Relaxed structures from a DFT study of Sn on Se's site in Ge4Se3S (P-1)

They can include metastable forms and reference structures, such as a clean host or a free molecule. Learned potentials proposed many of the starting structures, and made any amorphous part.

A periodic cell (Ge72S18Se53Sn, charge +2), relaxed in r2SCAN+rVV10:
144
Lattice="7.2487 8.5952 -10.8559 7.1351 8.7137 10.8612 10.3895 -8.62 10.8881" pbc="T T T"
Sn 8.296 9.507 -7.482
S 5.5 6.386 -7.136
Ge 7.82 6.787 -6.946
Ge 10.286 10.187 -5.828
Ge 7.572 4.647 -4.127
Ge 10.111 7.607 -4.107
Se 4.225 5.034 -3.839
Se 10.112 5.055 -3.843
S 12.495 7.974 -3.764
Se 4.727 2.158 -1.591
Se 10.583 2.178 -1.621
Se 7.145 5.083 -1.63
Se 13.028 5.063 -1.594
Se 9.571 7.922 -1.624
Se 12.009 10.845 -1.566
Ge 2.227 1.789 -1.44
Ge 8.059 1.84 -1.421
Ge 13.83 1.832 -1.399
Ge 7.019 7.625 -1.448
Ge 12.925 7.608 -1.389
Ge 11.792 13.394 -1.392
Ge 4.634 4.713 -1.338
Ge 10.507 4.712 -1.334
Ge 9.553 10.411 -1.181
Ge 17.475 1.038 0.44
Ge 15.688 12.472 1.343
Ge 11.912 1.043 1.358
Ge 8.494 3.885 1.449
Ge 10.877 6.786 1.353
Ge 16.75 6.757 1.399
Ge 13.319 9.651 1.444
Se 15.212 0.634 1.53
Ge 5.836 1.069 1.512
Ge 14.392 3.918 1.477
Se 15.567 14.999 1.522
Se 8.363 6.438 1.611
Se 10.79 9.326 1.632
Se 13.166 12.189 1.626
Se 3.264 0.631 1.705
Se 9.393 0.678 1.666
Se 5.942 3.594 1.7
Se 11.871 3.574 1.658
Se 14.232 6.451 1.659
Se 16.682 9.283 1.671
Se 17.893 3.206 2.029
S 4.117 -2.248 3.802
S 10.036 -2.23 3.832
S 8.938 3.553 3.82
S 7.886 9.331 3.803
S 13.739 9.322 3.824
Se 16.073 12.235 3.849
Se 12.409 0.68 3.861
S 14.764 3.545 3.861
Se 5.453 6.544 3.869
Se 11.279 6.471 3.863
Se 17.147 6.487 3.903
Se 10.201 12.244 3.857
Se 6.399 0.717 3.951
S 3.195 3.767 4.042
Ge 12.425 -1.882 4.148
Ge 14.926 1.112 4.071
Ge 7.974 6.908 4.099
Ge 10.271 9.696 4.124
Ge 12.726 12.654 4.104
Ge 6.489 -1.857 4.152
Ge 8.952 1.125 4.16
Ge 11.329 3.919 4.157
Ge 5.581 4.031 4.217
Ge 13.797 6.901 4.155
Ge 16.121 9.69 4.168
Ge 17.06 4.019 4.473
Ge 8.721 -1.038 6.74
Ge 11.056 1.737 6.744
Ge 7.675 4.72 6.712
Ge 13.471 4.727 6.725
Ge 9.967 7.528 6.692
Ge 15.808 7.583 6.734
Ge 18.26 10.54 6.75
Ge 6.206 -3.967 6.768
Ge 12.083 -3.991 6.804
Ge 14.573 -1.037 6.758
Ge 5.27 1.797 6.798
Ge 16.831 1.782 6.813
Ge 19.335 4.893 6.812
Ge 12.381 10.536 6.757
Se 8.744 -3.593 7.048
Se 13.6 2.175 7.009
S 15.868 5.126 7.039
Se 6.575 7.982 6.99
Se 12.47 7.978 7.015
Se 18.323 7.987 7.041
S 11.111 -0.686 7.077
S 16.98 -0.628 7.052
Se 7.803 2.184 7.056
S 10.04 5.108 7.067
S 21.722 5.171 7.131
S 14.764 10.931 7.073
S 20.645 10.913 7.093
Se 19.348 2.313 7.151
Se 9.149 -6.383 9.222
Se 8.215 -0.71 9.249
Se 14.072 -0.691 9.248
Se 7.071 5.098 9.217
Se 12.991 5.089 9.223
Se 9.525 7.968 9.194
Se 15.369 8.008 9.231
Se 11.662 -3.576 9.311
Se 10.674 2.191 9.252
Se 16.473 2.24 9.277
Se 18.812 5.122 9.285
Se 21.221 8.021 9.259
Ge 10.481 4.738 9.445
Ge 16.288 4.782 9.431
Ge 7.046 7.594 9.426
Ge 9.141 -3.809 9.549
Ge 11.547 -1.013 9.456
Ge 13.953 1.848 9.524
Ge 12.864 7.626 9.525
Ge 8.18 1.822 9.574
Ge 18.704 7.657 9.557
Ge 14.29 4.004 12.231
Ge 22.541 6.803 12.237
Ge 15.379 -1.803 12.252
Ge 11.959 1.05 12.307
Ge 17.812 1.06 12.326
Ge 20.164 3.95 12.252
Ge 10.81 6.859 12.29
Ge 16.699 6.854 12.325
Ge 13.131 -4.789 12.525
Se 15.287 0.74 12.513
Se 11.782 3.599 12.497
Se 17.658 3.6 12.519
Se 14.182 6.54 12.525
Se 20.044 6.478 12.51
Se 12.867 -2.224 12.552
S 12.384 0.71 14.681
Se 14.696 3.655 14.731
Ge 12.45 -1.709 15.03
Ge 14.765 1.103 14.998
Ge 11.353 4.053 14.987
Ge 17.22 4.06 15.001
Ge 16.97 1.884 17.545
Ge 14.414 -1.009 17.626
S 19.305 2.274 17.949

A periodic cell (Ge72S18Se53Sn, charge +4), relaxed in r2SCAN+rVV10:
144
Lattice="7.2487 8.5952 -10.8559 7.1351 8.7137 10.8612 10.3895 -8.62 10.8881" pbc="T T T"
S 5.589 6.201 -7.053
Ge 7.918 6.169 -6.867
Sn 8.618 8.674 -5.651
Ge 7.51 4.641 -4.072
Ge 12.299 10.423 -4.065
Se 10.09 5.013 -3.792
Ge 10.163 7.44 -3.798
S 12.404 7.956 -3.744
Se 10.591 2.126 -1.614
Se 4.692 2.182 -1.611
Se 13.043 5.019 -1.572
Se 7.094 5.103 -1.615
Se 11.869 10.868 -1.616
Ge 2.183 1.817 -1.471
Se 9.49 7.938 -1.515
Ge 8.057 1.843 -1.421
Ge 6.936 7.628 -1.388
Ge 11.721 13.429 -1.427
Ge 13.852 1.796 -1.348
Ge 4.569 4.73 -1.342
Ge 12.919 7.55 -1.306
Ge 9.389 10.493 -1.271
Ge 10.546 4.631 -1.233
Ge 17.565 1.225 0.656
Ge 6.001 1.134 1.196
Ge 15.57 12.595 1.238
Ge 11.895 1.057 1.384
Ge 8.521 3.929 1.422
Ge 10.869 6.8 1.39
Ge 16.709 6.828 1.368
Ge 13.27 9.622 1.425
Ge 14.363 3.894 1.451
Se 3.465 0.682 1.554
Se 5.986 3.651 1.588
Se 14.211 6.436 1.647
Se 8.359 6.465 1.625
Se 10.747 9.326 1.639
Se 13.087 12.164 1.583
Se 15.539 15.176 1.581
Se 15.323 0.614 1.698
Se 9.369 0.712 1.7
Se 11.833 3.583 1.662
Se 17.753 3.562 1.691
Se 16.59 9.377 1.696
S 4.108 -2.216 3.787
Se 6.299 0.769 3.795
S 3.22 3.499 3.804
S 8.921 3.6 3.822
S 14.771 3.573 3.831
Se 5.395 6.538 3.846
S 7.817 9.347 3.806
S 13.693 9.291 3.817
Se 10.125 12.223 3.848
Se 15.973 12.347 3.817
S 10.011 -2.216 3.858
Se 12.344 0.707 3.89
Se 11.259 6.479 3.889
Se 17.124 6.469 3.877
Ge 3.663 1.21 3.967
Ge 6.474 -1.821 4.129
Ge 5.592 4.028 4.097
Ge 7.914 6.932 4.112
Ge 10.196 9.683 4.128
Ge 12.639 12.476 4.089
Ge 18.552 12.682 4.119
Ge 12.394 -1.852 4.174
Ge 8.939 1.23 4.185
Ge 14.856 1.165 4.191
Ge 11.322 3.943 4.165
Ge 17.146 3.914 4.169
Ge 13.778 6.857 4.153
Ge 19.652 6.894 4.162
Ge 16.021 9.682 4.166
Ge 8.676 -1.061 6.729
Ge 14.498 -1.061 6.697
Ge 10.96 1.746 6.73
Ge 7.559 4.775 6.734
Ge 13.422 4.767 6.746
Ge 19.337 4.845 6.718
Ge 9.909 7.545 6.711
Ge 15.79 7.569 6.746
Ge 12.344 10.527 6.746
Ge 6.217 -4.011 6.782
Ge 12.053 -3.992 6.763
Ge 21.645 7.589 6.781
Ge 18.288 10.495 6.752
Ge 16.657 1.958 6.926
Se 14.592 -3.593 7.031
Se 7.557 2.204 7.011
Se 13.482 2.201 7.015
Se 18.321 7.947 7.047
Se 12.433 7.978 7.012
Se 8.734 -3.607 7.074
S 11.055 -0.669 7.074
S 16.909 -0.512 7.102
Se 19.237 2.23 7.085
S 9.947 5.114 7.057
S 15.819 5.14 7.077
S 21.706 5.15 7.082
S 20.665 10.878 7.129
S 14.733 10.957 7.073
Se 8.156 -0.68 9.233
Se 14.036 -0.673 9.195
Se 10.507 2.219 9.213
Se 7.013 5.115 9.234
Se 12.91 5.094 9.236
Se 18.79 5.076 9.215
Se 9.475 7.993 9.214
Se 15.342 8.028 9.237
Se 9.16 -6.404 9.305
Se 11.655 -3.551 9.263
Se 21.227 7.985 9.288
Se 16.331 2.291 9.38
Ge 10.38 4.765 9.419
Ge 11.519 -1.009 9.452
Ge 8.017 1.848 9.516
Ge 13.821 1.856 9.54
Ge 16.24 4.85 9.463
Ge 6.971 7.636 9.469
Ge 12.83 7.633 9.505
Ge 9.145 -3.83 9.589
Ge 18.718 7.605 9.565
Ge 15.356 -1.757 12.241
Ge 14.245 4.018 12.246
Ge 20.113 3.977 12.243
Ge 13.031 -4.725 12.3
Ge 11.882 1.081 12.327
Ge 17.747 1.102 12.333
Ge 10.85 6.83 12.265
Ge 22.616 6.793 12.31
Ge 16.696 6.882 12.354
Se 12.863 -2.192 12.535
Se 15.223 0.777 12.53
Se 11.725 3.625 12.498
Se 17.6 3.647 12.527
Se 14.167 6.561 12.521
Se 20.093 6.5 12.553
S 12.327 0.716 14.698
Se 14.634 3.678 14.751
Ge 14.71 1.115 15.016
Ge 17.174 4.071 15.014
Ge 16.915 1.893 17.602
Se 16.938 -0.634 17.887
S 19.269 2.282 17.933

A periodic cell (Ge72S18Se53Sn, charge -1, atomic moments summing to 0.6 μB), relaxed in r2SCAN+rVV10:
144
Lattice="7.2487 8.5952 -10.8559 7.1351 8.7137 10.8612 10.3895 -8.62 10.8881" pbc="T T T"
S 5.387 6.364 -7.076
Ge 7.749 6.729 -6.601
Ge 10.355 9.848 -6.611
Ge 7.543 4.624 -4.167
Ge 10.018 7.603 -4.155
Se 10.066 5.048 -3.866
S 12.403 7.986 -3.815
Se 4.693 2.171 -1.622
Se 10.566 2.165 -1.639
Se 7.116 5.072 -1.63
Se 12.977 5.084 -1.644
Se 9.496 7.941 -1.647
Se 11.918 10.845 -1.621
Ge 13.906 1.853 -1.463
Ge 2.154 1.85 -1.413
Ge 8.037 1.832 -1.434
Ge 10.463 4.701 -1.366
Ge 6.973 7.607 -1.408
Ge 12.842 7.633 -1.446
Ge 11.77 13.382 -1.423
Ge 4.615 4.705 -1.348
Ge 9.417 10.472 -1.32
Ge 17.724 1.113 1.221
Ge 6.042 1.04 1.383
Ge 11.94 1.016 1.385
Ge 8.503 3.898 1.438
Ge 14.403 3.884 1.426
Ge 10.871 6.817 1.356
Ge 16.771 6.805 1.388
Ge 13.299 9.685 1.432
Ge 15.653 12.623 1.39
Se 15.225 0.671 1.493
Se 17.72 3.647 1.502
Se 9.414 0.68 1.619
Se 5.976 3.587 1.644
Se 11.879 3.563 1.645
Se 8.362 6.444 1.63
Se 14.255 6.418 1.643
Se 10.771 9.353 1.638
Se 16.639 9.352 1.634
Se 13.137 12.221 1.636
Se 3.54 0.716 1.742
Se 15.519 15.144 1.76
S 4.121 -2.212 3.841
S 9.987 -2.22 3.797
S 8.96 3.539 3.803
S 14.903 3.462 3.785
S 3.062 3.658 3.798
Se 5.402 6.522 3.837
S 7.846 9.327 3.786
S 13.735 9.307 3.802
Se 10.145 12.237 3.838
Se 6.498 0.718 3.873
Se 12.362 0.687 3.865
Sn 18.12 0.77 3.877
Se 11.278 6.474 3.856
Se 17.169 6.452 3.869
Se 16.055 12.214 3.878
Ge 15.033 1.056 3.98
Ge 17.284 3.762 3.989
Ge 6.509 -1.831 4.148
Ge 12.378 -1.838 4.129
Ge 9.027 1.101 4.112
Ge 11.339 3.916 4.128
Ge 5.428 3.978 4.122
Ge 7.921 6.909 4.116
Ge 13.807 6.89 4.127
Ge 10.228 9.695 4.122
Ge 16.133 9.669 4.124
Ge 12.652 12.688 4.116
Ge 18.569 12.665 4.144
Ge 6.162 -3.955 6.717
Ge 12.064 -3.985 6.736
Ge 8.645 -0.979 6.725
Ge 14.524 -1.016 6.749
Ge 5.099 1.816 6.69
Ge 10.99 1.805 6.735
Ge 13.471 4.741 6.737
Ge 7.576 4.77 6.744
Ge 15.773 7.553 6.742
Ge 12.37 10.53 6.747
Ge 18.211 10.537 6.731
Ge 16.864 1.779 6.772
Ge 19.332 4.765 6.75
Ge 9.89 7.582 6.76
Se 14.586 -3.572 7.034
Se 8.691 -3.536 6.982
Se 7.657 2.227 7.011
Se 13.525 2.196 7.015
Se 12.416 7.977 7.019
Se 18.291 7.984 7.017
S 20.599 10.924 7.035
S 11.034 -0.617 7.062
S 16.911 -0.646 7.11
Se 19.389 2.209 7.064
S 15.848 5.124 7.068
S 21.719 5.132 7.088
S 9.96 5.16 7.071
S 14.75 10.877 7.062
Se 9.176 -6.412 9.155
Se 11.612 -3.524 9.218
Se 13.992 -0.667 9.234
Se 8.121 -0.647 9.217
Se 10.552 2.243 9.235
Se 7.044 5.131 9.237
Se 12.923 5.108 9.226
Se 18.798 5.112 9.237
Se 15.337 8 9.239
Se 21.208 8.017 9.216
Se 16.421 2.236 9.274
Se 9.448 8.027 9.257
Ge 11.464 -0.985 9.433
Ge 10.398 4.784 9.441
Ge 16.268 4.782 9.439
Ge 9.095 -3.885 9.478
Ge 8.037 1.892 9.511
Ge 13.906 1.872 9.518
Ge 12.829 7.641 9.524
Ge 18.704 7.647 9.521
Ge 6.942 7.679 9.526
Ge 15.375 -1.774 12.222
Ge 14.256 4.008 12.209
Ge 20.138 3.975 12.223
Ge 13.033 -4.68 12.299
Ge 11.907 1.099 12.294
Ge 17.791 1.074 12.298
Ge 22.561 6.815 12.288
Ge 16.681 6.855 12.289
Ge 10.778 6.9 12.355
Se 12.869 -2.138 12.485
Se 15.27 0.756 12.509
Se 11.751 3.644 12.502
Se 17.634 3.611 12.499
Se 14.154 6.536 12.512
Se 20.034 6.507 12.492
S 12.344 0.733 14.662
Se 14.671 3.66 14.711
Ge 12.409 -1.703 14.982
Ge 14.722 1.109 14.995
Ge 17.193 4.075 14.991
Ge 16.884 1.923 17.547
Ge 14.411 -1.044 17.59
Se 16.935 -0.617 17.895
S 19.253 2.303 17.948

A periodic cell (Ge72S18Se53Sn, charge +3, atomic moments summing to 0.6 μB), relaxed in r2SCAN+rVV10:
144
Lattice="7.2487 8.5952 -10.8559 7.1351 8.7137 10.8612 10.3895 -8.62 10.8881" pbc="T T T"
S 5.557 6.241 -7.034
Ge 7.887 6.247 -6.791
Sn 8.635 8.811 -5.776
Ge 7.497 4.66 -4.064
Ge 12.318 10.45 -4.08
Ge 10.113 7.506 -3.863
Se 10.067 5.065 -3.81
S 12.379 7.987 -3.769
Se 4.706 2.187 -1.602
Se 10.594 2.159 -1.63
Se 7.091 5.113 -1.596
Se 13.025 5.052 -1.589
Se 11.876 10.884 -1.606
Ge 2.204 1.826 -1.461
Se 9.471 7.952 -1.546
Ge 8.061 1.864 -1.412
Ge 6.908 7.642 -1.355
Ge 11.727 13.438 -1.419
Ge 13.858 1.811 -1.349
Ge 4.574 4.728 -1.326
Ge 10.531 4.668 -1.257
Ge 12.888 7.588 -1.344
Ge 9.395 10.493 -1.276
Ge 17.598 1.237 0.638
Ge 6.078 1.099 1.31
Ge 15.596 12.639 1.297
Ge 11.991 1.049 1.374
Ge 10.864 6.801 1.395
Ge 16.715 6.829 1.374
Ge 13.28 9.648 1.436
Ge 8.511 3.915 1.46
Ge 14.375 3.905 1.456
Se 3.54 0.725 1.631
Se 9.478 0.69 1.64
Se 8.355 6.458 1.638
Se 10.753 9.334 1.64
Se 13.103 12.194 1.607
Se 15.546 15.216 1.635
Se 15.363 0.621 1.69
Se 5.983 3.625 1.653
Se 11.855 3.579 1.66
Se 17.745 3.583 1.663
Se 14.214 6.445 1.655
Se 16.607 9.375 1.694
S 4.154 -2.179 3.827
Se 6.52 0.723 3.84
S 3.104 3.63 3.813
S 8.948 3.558 3.829
S 14.796 3.565 3.834
S 7.826 9.345 3.82
S 13.696 9.31 3.821
Se 15.999 12.332 3.848
S 10.031 -2.21 3.852
Se 12.403 0.711 3.886
Se 11.261 6.481 3.891
Se 17.133 6.457 3.88
Se 10.135 12.23 3.856
Ge 3.654 1.346 4.05
Ge 6.566 -1.83 4.127
Ge 9.054 1.139 4.127
Ge 17.174 3.9 4.147
Ge 5.49 4.046 4.14
Ge 7.913 6.924 4.12
Ge 10.208 9.686 4.128
Ge 12.647 12.512 4.109
Ge 18.568 12.709 4.144
Ge 12.422 -1.849 4.173
Ge 14.913 1.154 4.183
Ge 11.327 3.932 4.16
Ge 13.78 6.879 4.156
Ge 19.658 6.904 4.157
Ge 16.041 9.704 4.16
Ge 8.682 -1.041 6.719
Ge 10.969 1.772 6.74
Ge 7.575 4.779 6.731
Ge 19.327 4.857 6.718
Ge 9.919 7.558 6.726
Ge 18.293 10.513 6.742
Ge 6.216 -3.998 6.77
Ge 12.056 -3.973 6.775
Ge 14.468 -1.019 6.781
Ge 13.44 4.768 6.755
Ge 15.795 7.574 6.753
Ge 21.653 7.603 6.783
Ge 12.346 10.545 6.756
Ge 16.627 1.923 6.951
Se 7.584 2.218 7.022
Se 13.499 2.206 7.039
Se 12.441 7.993 7.018
Se 8.733 -3.593 7.071
Se 14.581 -3.567 7.055
S 11.052 -0.648 7.086
Se 19.21 2.239 7.082
S 9.958 5.129 7.066
S 15.832 5.145 7.091
S 21.7 5.164 7.089
Se 18.327 7.966 7.055
S 20.671 10.891 7.125
S 14.732 10.971 7.079
S 16.836 -0.529 7.175
Se 8.13 -0.658 9.22
Se 10.516 2.235 9.233
Se 7.019 5.125 9.234
Se 12.917 5.115 9.244
Se 18.796 5.086 9.223
Se 9.485 8.003 9.229
Se 15.352 8.046 9.24
Se 9.17 -6.393 9.301
Se 11.641 -3.53 9.272
Se 13.982 -0.649 9.268
Se 21.235 7.999 9.289
Se 16.335 2.302 9.41
Ge 10.387 4.781 9.434
Ge 11.469 -0.986 9.473
Ge 8.018 1.873 9.527
Ge 16.246 4.86 9.474
Ge 6.982 7.641 9.479
Ge 12.839 7.655 9.518
Ge 9.136 -3.817 9.588
Ge 13.816 1.891 9.569
Ge 18.728 7.615 9.569
Ge 15.353 -1.743 12.247
Ge 14.255 4.014 12.243
Ge 13.018 -4.681 12.304
Ge 11.893 1.111 12.337
Ge 17.762 1.104 12.346
Ge 20.123 3.979 12.25
Ge 22.639 6.798 12.327
Ge 10.863 6.881 12.328
Ge 16.74 6.858 12.337
Se 12.851 -2.144 12.529
Se 15.24 0.786 12.545
Se 17.61 3.647 12.537
Se 11.733 3.657 12.515
Se 14.202 6.55 12.508
Se 20.105 6.506 12.546
Se 15.779 -2.058 14.744
S 12.325 0.733 14.708
Se 14.653 3.68 14.749
Ge 14.71 1.123 15.027
Ge 17.188 4.076 15.024
Ge 16.931 1.903 17.606
Se 16.949 -0.626 17.895
S 19.281 2.298 17.942

A periodic cell (Ge32S8Se23Sn), relaxed in r2SCAN+rVV10:
64
Lattice="-11.7588 0.0165 -0.0215 3.5389 -2.9523 -10.8487 -3.7098 -11.5476 0.0072" pbc="T T T"
Ge -11.914 -13.558 -9.997
Ge -6.965 -7.71 -9.588
Ge -5.823 -13.471 -9.454
Ge -1.073 -7.719 -9.462
Ge 1.266 -4.845 -9.503
Ge -9.22 -10.642 -9.398
Ge -3.325 -10.589 -9.357
Ge -4.532 -4.762 -9.437
Se -2.548 -13.862 -9.256
Se -9.464 -8.094 -9.26
Se -7.068 -5.176 -9.327
Se -8.363 -13.781 -9.156
Se -5.839 -10.929 -9.206
Se -3.554 -8.068 -9.182
Se -1.225 -5.187 -9.214
Se 0.064 -11.168 -8.993
Sn -11.423 -13.413 -7.055
Se -6.523 -7.937 -7.072
S -9.985 -5.183 -7.147
S -4.136 -5.13 -7.061
S -2.91 -11.009 -6.96
S -8.708 -10.875 -7.039
Se -0.63 -7.986 -6.986
Ge -7.681 -4.643 -6.96
Se -1.689 -2.241 -6.992
Ge -9.892 -7.588 -6.764
Ge -8.752 -13.257 -6.664
Ge -6.363 -10.467 -6.729
Ge -4.031 -7.519 -6.695
Ge -1.731 -4.749 -6.709
Ge 1 -1.856 -6.676
Ge -12.371 -10.568 -6.477
Ge -7.945 -6.89 -4.178
Ge 0.434 -3.963 -4.161
Ge -5.464 -3.925 -4.158
Ge -3.149 -1.15 -4.199
Ge -12.747 -12.644 -4.108
Ge -4.343 -9.759 -4.129
Ge -10.248 -9.706 -4.108
Ge -2.036 -6.923 -4.121
Se -5.421 -6.485 -3.854
Se -4.315 -12.274 -3.811
Se -10.226 -12.246 -3.788
S -7.861 -9.311 -3.818
S -1.967 -9.345 -3.751
Se -11.28 -6.496 -3.833
S -3.079 -3.558 -3.807
S -8.946 -3.519 -3.833
Se -8.35 -6.432 -1.661
Se -11.871 -3.575 -1.688
Se -10.745 -9.346 -1.614
Se -4.907 -9.334 -1.621
Se -2.495 -6.456 -1.611
Se -5.98 -3.574 -1.646
Se -9.451 -0.671 -1.6
Se -3.585 -0.656 -1.65
Ge -13.268 -9.69 -1.391
Ge -7.454 -9.679 -1.434
Ge -5.001 -6.791 -1.354
Ge -8.492 -3.902 -1.449
Ge -2.635 -3.917 -1.432
Ge -10.835 -6.811 -1.319
Ge -0.191 -1.078 -1.336
Ge -6.069 -1.049 -1.291

A periodic cell (Ge32S8Se23Sn), relaxed in r2SCAN+rVV10 with forces of up to 0.10 eV/Å left:
64
Lattice="-11.7588 0.0165 -0.0215 3.5389 -2.9523 -10.8487 -3.7098 -11.5476 0.0072" pbc="T T T"
Ge -11.806 -13.713 -9.758
Ge -7.001 -7.727 -9.607
Ge -5.798 -13.45 -9.494
Ge -1.114 -7.717 -9.479
Ge 1.262 -4.865 -9.504
Ge -4.541 -4.759 -9.472
Ge -9.242 -10.686 -9.357
Ge -3.323 -10.569 -9.363
Se -7.086 -5.182 -9.335
Se -2.503 -13.892 -9.23
Se -8.32 -13.775 -9.175
Se -5.834 -10.907 -9.219
Se -9.496 -8.121 -9.249
Se -3.588 -8.052 -9.171
Se -1.23 -5.19 -9.202
Se -11.683 -11.25 -8.856
Se -6.549 -7.921 -7.085
S -9.985 -5.204 -7.137
S -4.139 -5.096 -7.073
S -2.973 -10.987 -6.964
S -8.68 -10.893 -7.015
Se -0.659 -7.975 -6.979
Ge -7.695 -4.658 -6.966
Se -1.678 -2.229 -7.006
Sn -7.615 -1.871 -6.925
Ge -9.891 -7.612 -6.758
Ge -8.647 -13.278 -6.669
Ge -6.345 -10.451 -6.731
Ge -4.063 -7.48 -6.678
Ge -1.742 -4.75 -6.698
Ge 0.889 -1.858 -6.675
Ge -12.472 -10.443 -6.348
Ge -8.958 -1.165 -4.294
Ge -7.958 -6.888 -4.164
Ge 0.442 -3.975 -4.155
Ge -6.868 -12.656 -4.142
Ge -10.233 -9.716 -4.1
Ge -4.383 -9.721 -4.101
Ge -2.06 -6.908 -4.093
Ge -5.477 -3.886 -4.127
Se -5.437 -6.453 -3.869
S -8.929 -3.576 -3.857
Se -10.182 -12.249 -3.776
Se -4.335 -12.242 -3.794
S -7.851 -9.306 -3.808
Se -11.297 -6.499 -3.821
S -3.09 -3.525 -3.801
S -1.999 -9.319 -3.745
Se -8.365 -6.424 -1.657
Se -11.867 -3.559 -1.69
Se -10.746 -9.362 -1.616
Se -4.904 -9.308 -1.611
Se -2.516 -6.43 -1.6
Se -5.991 -3.558 -1.62
Se -9.448 -0.666 -1.648
Se -3.59 -0.635 -1.615
Ge -8.512 -3.882 -1.465
Ge -13.274 -9.72 -1.367
Ge -7.433 -9.651 -1.419
Ge -5.022 -6.776 -1.368
Ge -2.632 -3.889 -1.436
Ge -10.846 -6.83 -1.311
Ge -6.083 -1.027 -1.276
Ge -0.165 -1.044 -1.32

A periodic cell (Ge32S8Se23Sn, charge +2), relaxed in r2SCAN+rVV10:
64
Lattice="-11.7588 0.0165 -0.0215 3.5389 -2.9523 -10.8487 -3.7098 -11.5476 0.0072" pbc="T T T"
Ge -0.394 -13.447 -10.402
Ge -6.988 -7.678 -9.572
Ge -1.112 -7.757 -9.482
Ge 1.289 -4.89 -9.52
Se -2.675 -13.876 -9.404
Ge -5.987 -13.41 -9.419
Ge -3.444 -10.537 -9.422
Ge -4.529 -4.745 -9.368
Ge -9.254 -10.63 -9.334
Se -7.051 -5.142 -9.308
Se -5.956 -10.886 -9.183
Se -9.49 -8.08 -9.241
Se -3.608 -8.026 -9.197
Se -1.193 -5.226 -9.221
Se -8.523 -13.791 -8.987
Se 0.01 -11.21 -8.901
Sn -11.202 -13.485 -7.416
S -10.01 -5.172 -7.14
S -3.035 -10.936 -7.015
Se -0.675 -7.992 -6.969
Se -6.539 -7.872 -7.047
S -4.065 -5.131 -7.005
Se -1.626 -2.227 -6.974
Ge -2.802 -13.355 -6.884
S -8.765 -10.745 -6.946
Ge -7.723 -4.711 -6.909
Ge -6.409 -10.386 -6.68
Ge -9.895 -7.595 -6.742
Ge -4.027 -7.522 -6.694
Ge -1.666 -4.785 -6.702
Ge -0.738 -10.446 -6.409
Ge -8.783 -13.048 -6.318
Ge -4.264 -9.83 -4.253
Ge -11.29 -3.973 -4.16
Ge -5.424 -3.939 -4.155
Ge -10.262 -9.709 -4.067
Ge -7.964 -6.887 -4.123
Ge -2.014 -6.924 -4.123
Ge -8.956 -1.165 -4.086
Ge -3.042 -1.171 -4.149
Se -5.427 -6.494 -3.851
Se -10.157 -12.252 -3.777
Se -4.179 -12.332 -3.847
S -1.914 -9.395 -3.819
S -7.887 -9.317 -3.801
Se -11.265 -6.504 -3.81
S -8.888 -3.574 -3.829
S -3.024 -3.577 -3.815
Se -4.939 -9.318 -1.707
Se -11.821 -3.592 -1.656
Se -10.769 -9.359 -1.559
Se -8.352 -6.461 -1.616
Se -2.486 -6.472 -1.618
Se -5.922 -3.617 -1.641
Se -9.35 -0.702 -1.608
Se -3.5 -0.686 -1.639
Ge -13.259 -9.72 -1.449
Ge -7.474 -9.699 -1.438
Ge -4.995 -6.749 -1.36
Ge -8.452 -3.924 -1.434
Ge -2.605 -3.923 -1.439
Ge -0.075 -1.113 -1.391
Ge -10.852 -6.814 -1.286
Ge -5.978 -1.106 -1.261
